Computed values

DD-PBE0 on HSE06 geometries run on wurtzite AlN in P6_3mc, Sc_{Al}-Zr_{Al}, charge 0, spin 1/2, about C1 symmetry, nucleus: Al with 4 N at 1.88 to 1.89 Å, 5.31 Å from the atom with the most spin (remark: the isotropic part lacks core polarization) finished: isotropic ²⁷Al hyperfine coupling a = 15.0 MHz, axial ²⁷Al hyperfine coupling b (A∥ = a + 2b) = 0.73 MHz
DD-RSH-CAM run on monoclinic ordered Ga0.125Al0.875N in Cm, B_{Ga} center, alloy with an ordered atomic arrangement finished: emission width at 300 K (electron capture at charge +1) = 0.74 eV
r2SCAN+rVV10 run on clean monoclinic HfO2(-111) slab, Nb atom (in Cl4Nb; bonded to 4 Cl, and to 2 O of the surface) of reacted NbCl5 (split into Cl4Nb (on Hf and O) and Cl (on Hf)), at a coverage of 0.76/nm² (remark: other products may be lower) finished: shortest bond length Nb-Cl = 2.28 Å, longest bond length Nb-Cl = 2.55 Å, shortest bond length Nb-O (to the surface) = 1.82 Å, longest bond length Nb-O (to the surface) = 2.02 Å, height above the adsorbate-free surface's top heavy atom = 1.3 Å
optB86b-vdW on r2SCAN geometries run on cubic Al1 Mo3 in Pm-3n, indium diffusion by exchange with a vacancy, on the Mo sublattice, in a pair with one Mo vacancy (remark: not checked against measurements; an upper bound; activation energies built on it missed their lab check) finished: migration barrier (along [010]) = 3.95 eV, upper bound on the migration barrier (in all three dimensions) = 4.29 eV, top of the highest hop in which the guest moves (above the lowest guest-vacancy pair) = 2.56 eV
ωB97M-V//ωB97X-D3(BJ) run on gas-phase oxidative addition Pt(CH3)2(cod) + Cl2 → Pt(CH3)2(cod)Cl2, cod: 1,5-cyclooctadiene finished: Eckart tunneling factor at the highest transition state (100 °C) = 1, Eckart tunneling factor at the highest transition state (200 °C) = 1, Eckart tunneling factor at the highest transition state (300 °C) = 1, Eckart tunneling factor at the highest transition state (400 °C) = 1
r2SCAN+rVV10 run on tetragonal (P42/nmc) ZrO2 with Sc on 6.25% of the cation sites and W on 3.12% of the cation sites, stress-free, one quasi-random Zr29Sc2WO64 cell (remark: this method missed its lab check; the cell is held, and may deform if free) finished: mean static permittivity (at fixed strain) = 46.8, lowest principal static permittivity (at fixed strain) = 20.2, middle principal static permittivity (at fixed strain) = 56.9, highest principal static permittivity (at fixed strain) = 63.2
PBEsol ΔSCF on HSE06 geometries run on monoclinic HfO2(001) film on an amorphous SiO2 substrate, Si atom (bonded to 3 O at 1.67 to 1.74 Å and 1 Hf at 2.82 Å; 1.3 Å from the defect's centre; 0.7 Å into the amorphous SiO2 from the interface) at an O vacancy (charge 0; 0.6 Å into the amorphous SiO2 from the interface) in a stack (remark: atoms' shifts narrowly missed their lab check; one small model of the interface; the frozen core made Si's shifts 12% too large in test molecules) finished: core-level Si 2p binding-energy shift (relative to the mean line inside the amorphous SiO2 without the defect) = -2.13 eV, initial-state part of the Si 2p shift (relative to the mean line inside the amorphous SiO2 without the defect) = -1.06 eV, final-state (screening) part of the Si 2p shift (relative to the mean line inside the amorphous SiO2 without the defect) = -1.07 eV
rev-vdW-DF2 run on adsorbed Nb3 cluster on an α-cristobalite SiO2(101) slab with areal densities of 2.4 nm⁻² for OSi(CH3)3 and 2.4 nm⁻² for OH, unreacted with the surface (remark: the same calculation in r2SCAN+rVV10 missed its lab check; may include a change of the surface itself; an atom lies within the surface; the two forms lie at unlike depths, so it's no preference of shape; rests on an intact structure that is metastable against reacting with the surface; the heaped form may be barely stable, or a saddle) finished: energy of the heaped or upright form less the flat-lying form = 0.18 eV
RPBE//rev-vdW-DF2 run on surface reaction ZrBr4* + AlI3* → AlBrI3* + ZrBr3* on Al-terminated D0_23-ZrAl3(110) (remark: further bonds break past the saddle) finished: activation barrier from the separately adsorbed reactants = 1.46 eV
DD-RSH-CAM run on GaAlSb2 in P-4m2, interstitial Ag, an ordered alloy finished: distance from the Ag atom to its nearest neighbour, Ga (charge +1) = 2.75 Å
rev-vdW-DF2//r2SCAN+rVV10 run on otherwise H-covered (0001) surface of 4H-SiC, reaction H(g) + NH2* → NH* + H2(g) (abstraction by a radical) at a surface Si atom, H on an adjacent Si, 0.98 nm² surface cell (remark: r2SCAN+rVV10 missed its lab check on barriers) finished: activation barrier (from the adsorbed state) = 0.47 eV, transition-state energy (relative to the separated reactants) = 0.38 eV, reverse barrier (from the adsorbed products) = 0.20 eV, overall barrier (largest rise from any state to a later one, desorption included) = 0.47 eV
binary-encounter-Bethe (BEB) theory on G0W0 levels//ωB97X-D3(BJ) run on gaseous AlMe(OiPr), name: isopropoxo(methyl)aluminium (remark: this method missed its lab check) finished: peak total electron-impact ionization cross section = 17.2 Å²